Calculated properties

When PbCa₂S₃ [P3̄m1] is calculated with HSE06, the electron effective mass is 0.33 m_e.

When SnAgF₆ [P1̄] (+3% biaxial strain in the (001) plane) is calculated with r2SCAN, the calculated band gap is 0.00 eV.